Calculated properties

Mn2Au3Si (No. 129) was studied in DFT (r2SCAN), where its largest atomic magnetic moment equals 4.24 μB, its volume magnetization μ0M equals 0.00 T, its magnitude of the spin polarization at the Fermi level equals 0.00 % and its energy advantage of parallel spin alignment over the best alternative arrangement equals -73 meV per magnetic atom.